DFT results

Compound, Case, Method, Remark, Passivation reaction energy (negative if exothermic) exchanging atoms with orthorhombic S8 and N2 molecules (Fermi level at mid-gap of Al0.25Ga0.75N) [eV]
N dangling bond (backed by three Al) with S in place of the N near the interface of Al2O3 on Al0.25Ga0.75N(0001), "1.3 Å into the Al0.25Ga0.75N from interface 2, the N face, (000-1), of Al0.25Ga0.75N against Al2O3", HISS, one site in one model; not checked against measurements, -1.28